Calculated properties

Q: What does r2SCAN give for O_N in rhombohedral HfTi3C2N2 (#166) (site fraction 1/8)?
A: The density of states within about 0.4 eV of the Fermi level is 0.332 states/eV per atom.

Q: What does HSE06 give for orthorhombic V2Pd (#69)?
A: The density of states within about 0.4 eV of the Fermi level is 1.016 states/eV per atom.